{"compound": "Ta4Si3Ge", "space_group": "C2/m", "method": "DFT (r2SCAN)", "mean distance from the Ta site to its 12 nearest neighbours [Å]": 2.879}